| Formula | Functional | Shortest interfacial Al–Ir bond, adsorbate Al to surface Ir [angstrom] | Shortest bond between an Al atom of the adsorbate and an Al atom of the surface [angstrom] | Al–Cl bond distance in the adsorbate [angstrom] |
|---|---|---|---|---|
| AlCl* on Al/Ir-terminated IrAl(110) | rev-vdW-DF2 | 2.45 | 2.89 | 2.10 |